First-principles data

| Formula | Symmetry | Functional | Energy of mixing from HfIrSb and HfIrBi in the F-43m structure [meV/atom] |
|---|---|---|---|
| Hf2Ir2BiSb | #115 | r2SCANh | 2.261 |